We ran PBEsol ΔSCF on r2SCAN+rVV10 geometries on a C atom (bonded to 3 H and N; one of 6 alike) of intact adsorbed HfCp(NMe2)3 on amorphous InGaZnO4 with 6.9 OH per nm² (coverage 0.86 per nm²) (remark: not checked against measurements; one small patch, and a learned potential made the glass; the surface is metastable, as it has a lower form) and found that its C 1s core-level shift relative to C bonded to 3 H and one N in gas-phase CpHf(NMe2)3 is -0.44 eV.